Calculated properties

A 2D sheet of GeBi2Se2Te2 (+2% uniaxial strain in its plane, at right angles to a shortest lattice vector) was studied in GGA-PBE, where its energy relative to the unstrained structure equals 1.944 meV/atom and its 2D uniaxial stress σ (positive in tension) equals 1.492 N/m.

TiW (space group #221) was studied in GGA-PBE (remark: without LO-TO splitting), where its ω_max(Γ) equals 239 cm^-1.